First-principles data

Compound  Case  Theory  Remark  Result
(1̄11)-oriented hydroxylated monoclinic HfO₂ with 2.3 terminal and 2.3 bridging OH per nm², after 4.6 per nm² of its OH were swapped for Cl  one impact of a neutral 25 eV Ar atom, normal incidence, impact parameter 0.71 Å to Cl (1.5 Å above the top) and 0.86 Å to Hf (0.8 Å below the top), slab at 0 K  r2SCAN molecular dynamics  one trajectory, not a mean  maximum depth d_max of Ar below the topmost host atom (negative above it) -1.47 Å; distance of closest approach between the projectile and any Cl atom 1.71 Å; distance of closest approach between the projectile and any Hf atom 2.54 Å; distance of closest approach between the projectile and any O atom 2.19 Å; maximum recoil energy Er,max of O slab atoms 1.18 eV; maximum recoil energy Er,max of Hf slab atoms 4.33 eV
pristine Mo(110)  one impact of a neutral 50 eV Ar atom, incident axis tilted 55° from the surface normal, two top-layer Mo atoms 1.28 and 1.59 Å off axis, slab T = 0 K  r2SCAN molecular dynamics  one trajectory, not a mean  maximum depth d_max of Ar below the topmost host atom (negative above it) -1.40 Å; distance of closest approach between the projectile and any Mo atom 1.63 Å; maximum recoil energy Er,max of Mo slab atoms 5.96 eV